Simulation summary

We ran HSE06 on r²SCAN geometries on a Ga atom (bonded to 4 O; 3.98 Å from the defect) at interstitial H (charge +1; as a hydroxyl; nearest metals Ga at 2.5 Å, Ga at 2.5 Å, Zn at 2.6 Å, In at 2.9 Å and In at 3.2 Å) in amorphous InGaZnO4 of low density (4.75 g/cm³) (remark: such values missed their lab check; a learned potential made the glass; the structure isn't a minimum in HSE06) and found that its ⁷¹Ga NMR quadrupolar coupling parameter C_Q is 8.3 MHz.